Simulation summary

1. Sn3PS4F3 (space group R3, no. 146): r²SCAN highest phonon frequency ω_max 565 1/cm, highest zone-centre LO frequency 561 1/cm, first moment of the normalized phonon density of states 210 1/cm, Debye temperature from the mean lattice vibrational frequency 402 K, maximum phonon gap 72 1/cm, zero-point energy (ZPE) 39.0 meV/atom
2. GeTa2O6 (space group Cc, no. 9): r²SCAN highest phonon frequency ω_max 959 1/cm, highest zone-centre LO frequency 944 1/cm, first moment of the normalized phonon density of states 357 1/cm, Debye temperature from the mean lattice vibrational frequency 684 K, maximum phonon gap 0 1/cm, zero-point energy (ZPE) 66.3 meV/atom
3. SrTe2F10 (space group C2/c, no. 15): r2SCAN+rVV10 highest phonon frequency ω_max 634 1/cm, highest zone-centre LO frequency 634 1/cm, first moment of the normalized phonon density of states 263 1/cm, Debye temperature from the mean lattice vibrational frequency 504 K, maximum phonon gap 33 1/cm, zero-point energy (ZPE) 48.9 meV/atom
4. OsCeSi (space group P4/nmm, no. 129): r²SCAN highest phonon frequency ω_max 367 1/cm, first moment of the normalized phonon density of states 188 1/cm, Debye temperature from the mean lattice vibrational frequency 360 K, maximum phonon gap 141 1/cm, zero-point energy (ZPE) 34.9 meV/atom, specific heat at constant volume at 298 K 0.191 J/(g K)
5. InHg2AgSe4 (space group Cm, no. 8): r2SCAN+rVV10 (remark: may be too low, without LO-TO splitting) highest phonon frequency ω_max 231 1/cm
6. Bi4Au3La3 (space group I-43d, no. 220): r2SCAN+rVV10 highest phonon frequency ω_max 136 1/cm, highest zone-centre LO frequency 134 1/cm, first moment of the normalized phonon density of states 87 1/cm, Debye temperature from the mean lattice vibrational frequency 167 K, maximum phonon gap 0 1/cm, zero-point energy (ZPE) 16.2 meV/atom
7. double perovskite Ba2MnWO6 (space group Fm-3m): r2SCAN+U highest phonon frequency ω_max 815 1/cm, first moment of the normalized phonon density of states 293 1/cm, Debye temperature from the mean lattice vibrational frequency 562 K, maximum phonon gap 96 1/cm, zero-point energy (ZPE) 54.5 meV/atom, specific heat at constant volume at 298 K 0.336 J/(g K)
8. Co2ZnCaF8 (space group Cmmm, no. 65): r2SCAN+U highest phonon frequency ω_max 532 1/cm, highest zone-centre LO frequency 532 1/cm, first moment of the normalized phonon density of states 256 1/cm, Debye temperature from the mean lattice vibrational frequency 492 K, maximum phonon gap 0 1/cm, zero-point energy (ZPE) 47.7 meV/atom
9. AlV3O9 (space group C2/c): r²SCAN highest phonon frequency ω_max 1067 1/cm, highest zone-centre LO frequency 1067 1/cm, first moment of the normalized phonon density of states 432 1/cm, Debye temperature from the mean lattice vibrational frequency 829 K, maximum phonon gap 104 1/cm, zero-point energy (ZPE) 80.4 meV/atom
10. cobaltous sulfide (space group C2/m, no. 12): r2SCAN+rVV10 highest phonon frequency ω_max 372 1/cm, first moment of the normalized phonon density of states 236 1/cm, Debye temperature from the mean lattice vibrational frequency 452 K, maximum phonon gap 12 1/cm, zero-point energy (ZPE) 43.8 meV/atom, specific heat at constant volume at 298 K 0.485 J/(g K)
11. spinel magnesium chromite: r2SCAN+U highest phonon frequency ω_max 716 1/cm, highest zone-centre LO frequency 716 1/cm, first moment of the normalized phonon density of states 423 1/cm, Debye temperature from the mean lattice vibrational frequency 811 K, maximum phonon gap 42 1/cm, zero-point energy (ZPE) 78.7 meV/atom
12. Pd2RbO3 (space group R-3m, no. 166): r²SCAN highest phonon frequency ω_max 595 1/cm, highest zone-centre LO frequency 595 1/cm, first moment of the normalized phonon density of states 315 1/cm, Debye temperature from the mean lattice vibrational frequency 604 K, maximum phonon gap 46 1/cm, zero-point energy (ZPE) 58.6 meV/atom